First-principles data

formula	case	method	remark	adsorption energy (negative if bound) [eV]
Mo(C6H6)2(ads) on a-SiO2, Si-CH3 site density 4.1 /nm²	coverage 0.69 per nm², intact	rev-vdW-DF2//r2SCAN+rVV10	not checked against measurements; one small patch, and a learned potential made the glass	-0.50
benzaldehyde adsorbed on hydroxylated α-Al2O3(0001), with 15.3 bridging OH per nm²	coverage 0.73 per nm², intact	RPBE-D3//r2SCAN+rVV10	not checked against measurements	-0.82
GaMe3 adsorbed on bare Si(100), with buckled dimers (p(2×2))	coverage 0.85 per nm², intact	RPBE-D3//r2SCAN+rVV10	the same calculation in r2SCAN+rVV10 missed its lab check; at best metastable, as a reacted form is lower in r2SCAN+rVV10	-0.37
CoCp2 adsorbed on fluorinated monoclinic HfO2(-111), with 18.3 F per nm²	coverage 0.76 per nm², intact	ωB97M-V//r2SCAN+rVV10	not checked against measurements; the surface is metastable, as it has a lower form; a bond of the surface opens	-0.48
C2H4 adsorbed on Ru(0001)-(2×2)-O with 0.25 ML O in hcp hollows	coverage 0.99 per nm², intact	RPBE	not checked against measurements	-0.31